DFT results

We ran DFT (r2SCAN) on ZnMg₂Ca (Cmcm) and found that its G is 20.3 GPa, its Young modulus is 51.6 GPa, its Poisson's ratio is 0.27, its theoretical density is 2.65 g/cc, its bulk modulus −V(∂P/∂V) is 37.7 GPa and its universal elastic anisotropy index is 3.2.
When Co2P (Pnma) is calculated with DFT (r2SCAN), the total magnetic moment per atom is 0.0 Bohr magnetons per atom.
We ran DFT (r2SCAN) on In₂CaS₄ (Cccm) and found that its G is 20.0 GPa, its Young modulus is 51.5 GPa, its Poisson's ratio is 0.29, its theoretical density is 3.86 g/cc, its bulk modulus −V(∂P/∂V) is 38.3 GPa and its universal elastic anisotropy index is 1.4. When In2CaS4 (spinel, Fd-3m) is measured, the density is 4.198 g/cm³ (X-ray density).
We ran DFT (r2SCAN) on ordered PdGe₀.₅Si₀.₅ (Pmn2₁) and found that its ωp is 5.17 eV, its root-mean-square Fermi velocity is 8.01 ×10⁵ m/s, its interconnect figure of merit ρλ is 15.2 ×10⁻¹⁶ Ω m², its lowest free-carrier plasma energy is 4.86 eV, its maximum plasma frequency is 5.54 eV and its product of resistivity and electron mean free path along the most favourable axis is 12.6 ×10⁻¹⁶ Ω m².